{"formula": "Al4As2In6NP7", "sg": "Pm", "xc": "r²SCAN", "average N nearest-neighbor distance [Å]": 1.998, "average P nearest-neighbor distance [Å]": 2.416}
{"formula": "AsBa2NZn", "sg": "P21/m", "xc": "GGA-PBEsol", "average N nearest-neighbor distance [Å]": 1.919}